DFT results

Ru2NbTi (110) [Fm-3m, no. 225], 6.6-Å-thick slab / DFT-PBEsol / density of states within about 0.2 eV of the Fermi level: 0.690 states/eV per atom
ZrHfSi2 (100) [Pmn21, no. 31], 7.5-Å-thick slab / DFT-PBE (remark: doubtful) / density of states within about 0.2 eV of the Fermi level: 0.425 states/eV per atom